Simulation summary

rev-vdW-DF2 run on orthorhombic Ga2Zn3Au3 (Amm2, #38), using the Cd3Zn3Ga2 cell parameters (remark: doubtful) finished: density of states within about 0.2 eV of the Fermi level = 0.262 states/eV per atom
LDA run on hexagonal CoSi (P63/mmc, #194) finished: density of states within about 0.2 eV of the Fermi level = 0.841 states/eV per atom
PBE run on tetragonal PdK2F4 (I4/mmm, #139), using the K2NiF4 cell parameters finished: density of states within about 0.2 eV of the Fermi level = 0.272 states/eV per atom
revPBE run on trigonal Ni2NBr (P3m1, #156), at 15 GPa finished: density of states within about 0.2 eV of the Fermi level = 1.000 states/eV per atom
r2SCAN run on WMoSi4 (C2/m), -4.5% biaxial strain in the (001) plane finished: density of states within about 0.2 eV of the Fermi level = 0.095 states/eV per atom
PBE run on hcp Ru, +2.25% (10-10) biaxial strain finished: density of states within about 0.2 eV of the Fermi level = 0.893 states/eV per atom, mean Fermi velocity = 6.010 10⁵ m/s, energy relative to the unstrained cell = 27.02 meV/atom, mean in-plane stress, positive in tension = 13.48 GPa
PBEsol run on cubic InHf3N4 (Pm-3m, #221) finished: density of states within about 0.2 eV of the Fermi level = 0.316 states/eV per atom
PBE run on tetragonal BiInCuZr (P4/nmm, #129), -2% (001) biaxial strain finished: density of states within about 0.2 eV of the Fermi level = 0.384 states/eV per atom, energy relative to the unstrained cell = 9.084 meV/atom
LDA run on HfTlAlBi2 (P-4m2), -0.8% biaxial strain in the (100) plane finished: density of states within about 0.2 eV of the Fermi level = 0.692 states/eV per atom
PBE run on tetragonal InCu (P4/mmm, #123), P4/mmm before relaxation finished: density of states within about 0.2 eV of the Fermi level = 0.368 states/eV per atom, mean Fermi velocity = 11.11 10⁵ m/s
WC run on NiAs-type BiNi (P63/mmc, #194), +1.6% (11-20) biaxial strain finished: density of states within about 0.2 eV of the Fermi level = 0.635 states/eV per atom
PBEsol run on Sr2MnN2F2 (I4/mmm), at 10 GPa finished: density of states within about 0.2 eV of the Fermi level = 0.355 states/eV per atom, spin polarisation near the Fermi level = -6.23 %, largest spin moment on one atom = 1.332 μB
optB88-vdW run on tetragonal SnCuO2 (P4mm, #99), -1% (001) biaxial strain (remark: doubtful) finished: density of states within about 0.2 eV of the Fermi level = 0.252 states/eV per atom
LAK run on monoclinic Ta2Se5 (C2/m, #12) (remark: doubtful) finished: density of states within about 0.2 eV of the Fermi level = 0.053 states/eV per atom
r2SCAN run on cubic Hg4Ni (Im-3m, #229), at 1.5 GPa finished: density of states within about 0.2 eV of the Fermi level = 0.229 states/eV per atom
revPBE run on hexagonal CuAu2LiSe2 (P-6m2, #187) (remark: doubtful) finished: density of states within about 0.2 eV of the Fermi level = 0.155 states/eV per atom
GFN1-xTB (tight binding) run on hexagonal WZrS4 (P-6m2, #187), +1% (0001) biaxial strain (remark: doubtful: it relaxed to a cell whose proportions differ from the given one's by over 8%) finished: density of states within about 0.2 eV of the Fermi level = 0.191 states/eV per atom, energy relative to the unstrained cell = 2.235 meV/atom, mean in-plane stress, positive in tension = 1.858 GPa
LDA run on hexagonal TaWS4 (P-6m2, #187), at 1.5 GPa finished: density of states within about 0.2 eV of the Fermi level = 0.392 states/eV per atom
PBE run on tetragonal MnTiPb2O6 (P4/mmm, #123) finished: density of states within about 0.2 eV of the Fermi level = 0.116 states/eV per atom, spin polarisation near the Fermi level = 92.14 %, largest spin moment on one atom = 2.494 μB
PBEsol run on tetragonal Sr2SbH (P4/mmm, #123), using the Sr2SbF cell parameters (remark: doubtful) finished: density of states within about 0.2 eV of the Fermi level = 0.027 states/eV per atom
PBE run on CuGeO2 (Cmc21) finished: density of states within about 0.2 eV of the Fermi level = 0.318 states/eV per atom
PBE run on orthorhombic VNbHf2Si4 (Pmmm, #47), using the Ti2NbVSi4 cell parameters finished: density of states within about 0.2 eV of the Fermi level = 0.515 states/eV per atom
PBEsol run on NiAg (R-3m) (remark: doubtful) finished: density of states within about 0.2 eV of the Fermi level = 0.992 states/eV per atom, spin polarisation near the Fermi level = -42.91 %
PBEsol run on cubic RuCo2Si (Fm-3m, #225) (remark: doubtful) finished: density of states within about 0.2 eV of the Fermi level = 1.269 states/eV per atom
PBEsol run on hexagonal ZnNiAg (P-62m, #189) finished: density of states within about 0.2 eV of the Fermi level = 0.429 states/eV per atom
LAK run on Mg2ScAsO2 (I4/mmm), at 4 GPa finished: density of states within about 0.2 eV of the Fermi level = 0.014 states/eV per atom
PBEsol run on orthorhombic PdPtFe2 (Cmmm, #65), at 6 GPa finished: density of states within about 0.2 eV of the Fermi level = 0.623 states/eV per atom, mean Fermi velocity = 4.472 10⁵ m/s, spin polarisation near the Fermi level = -41.19 %, largest spin moment on one atom = 2.797 μB
PBEsol run on orthorhombic Sn2NiCu5 (Pmm2, #25), uniaxial [001] strain of +2.4%, laterally clamped finished: density of states within about 0.2 eV of the Fermi level = 0.344 states/eV per atom, uniaxial stress, positive in tension = 3.719 GPa
PBE run on Ge5C3 (Cm), +3% biaxial strain in the (001) plane finished: density of states within about 0.2 eV of the Fermi level = 0.114 states/eV per atom
PBE run on tetragonal TeMoS6 (P4/mmm, #123) finished: density of states within about 0.2 eV of the Fermi level = 0.646 states/eV per atom
PBEsol run on hexagonal GaYGe (P-62m, #189), using the YGaPb cell parameters (remark: doubtful) finished: density of states within about 0.2 eV of the Fermi level = 0.561 states/eV per atom
LAK run on cubic WLi3Cl6 (Fm-3m, #225) finished: density of states within about 0.2 eV of the Fermi level = 0.952 states/eV per atom